Computed values

## RhPd5 (space group P4/mmm), -3% biaxial strain in the (100) plane
TM results
atomic volume: 14 Å³/atom

## GaSc3O6 (space group R-3, No. 148)
r2SCAN results
atomic volume: 11 Å³/atom

## Al3NP2 (space group P-4m2, No. 115)
PET-MAD-S 1.6 (machine-learned potential) results
atomic volume: 17 Å³/atom

## D022 Al3V (space group I4/mmm, No. 139), under biaxial strain of +0.5% in the (110) plane
HISS results
atomic volume: 14 Å³/atom